Calculated properties

Within DFT-PBEsol, Hf2TaMo3 (space group Cmm2, no. 35) is found to have an aggregate compressional wave velocity VP of 4.488 km/s, a polycrystalline shear wave velocity of 2.180 km/s and a ΘD (elastic) of 281.6 K.
Ti2Au2C (space group R-3m, no. 166) was studied in DFT-PBEsol, where its single-crystal elastic constant C33 equals 287.6 GPa, its single-crystal elastic constant C44 equals 66.76 GPa, its orientationally averaged unscreened plasma frequency equals 2.558 eV, its ħω_p,ab equals 2.414 eV, its c-axis unscreened plasma energy equals 2.822 eV and its ρ × λ (directional average) equals 24.21 10⁻¹⁶ Ω m².
Within DFT-PBEsol, BaTeO3 (space group P21/m, no. 11) is found to have a lowest q = 0 optical phonon frequency ν_opt (minus sign if imaginary) of 39.81 cm⁻¹.
Within HSE12, Rb4Li2BiSb (space group Amm2, no. 38) (uniaxial [001] strain of +1.5%) (remark: without LO-TO splitting) is found to have an ω_max(Γ) of 423 cm⁻¹.
Within rev-vdW-DF2, Zn5S4Te (space group I-4m2) is found to have a reciprocal of the direction-averaged inverse hole effective mass of 0.470 m_0, a Hill-averaged shear modulus GH of 28.37 GPa, a Young's modulus (Voigt–Reuss–Hill average) of 74.40 GPa, a single-crystal elastic constant C11 of 113.8 GPa and a single-crystal elastic constant C12 of 32.05 GPa.
ZnCuSn2P3Sb (space group P1, no. 1) was studied in DFT-PBEsol, where its electronic density of states near the Fermi level (within about 0.2 eV) equals 0.359 states/eV per atom.
Within TPSS, Cd4SrO5 (space group I4/m, no. 87) (remark: doubtful: it includes the strain energy of another functional's geometry) is found to have a formation energy of -1.41 eV per atom.
Within SevenNet-l3i5 (machine-learned potential), Zr4NiPd (space group P4/mmm) (remark: without LO-TO splitting) is found to have an ω_max(Γ) of 190 cm⁻¹.
YAuZnAl2 (space group I4mm, no. 107) was studied in DFT-r2SCAN, where its D_calc equals 7.112 g/cm³, its ⟨dNN⟩ equals 2.658 Å, its a-axis lattice constant equals 4.125 Å, its lattice parameter c equals 11.12 Å and its mean Au-site bond distance (CN = 5) equals 2.554 Å.
HfSn3SSe7 (space group P3m1, no. 156) (ε_biax = +1.2% in the (0001) plane) was studied in r2SCAN+D3(BJ) (remark: without LO-TO splitting), where its ω_max(Γ) equals 311 cm⁻¹.
MgGa2Te3Se (space group P1, no. 1) was studied in DFT-PBEsol (remark: doubtful), where its CBM effective mass equals 0.37 m_0.
Within DFT-PBEsol, Pb4ZnS5 (space group R-3m) is found to have a lowest q = 0 optical phonon frequency ν_opt (minus sign if imaginary) of 28.25 cm⁻¹.